Simulation summary

According to PET-MAD-S 1.6 (machine-learned potential), TiCs2Br5I (I4mm) has a K0 of 11 GPa.
At the BLYP level, ordered Sr0.5Ca1.5Zn (P4mm) shows a K0 of 27 GPa.
At the PET-OMat-S (machine-learned potential) level, LiY2Mg (P4mm) shows a K0 of 32 GPa.
At the GGA-PBEsol level, Sn2Rh2Sr (I4/mmm) shows a K0 of 87 GPa.
At the GGA-PBEsol level, InPt2Mg3 (P4/mmm) shows a K0 of 80 GPa.
At the SG4 level, ZnCaSe2 (R-3m) shows a K0 of 65 GPa.
At the HSE06+D3(BJ) level, ScLu3C2Cl4 (Pm) shows a K0 of 52 GPa.
According to GGA-PBEsol, SnGe4Se4Te (R3m) has a K0 of 47 GPa.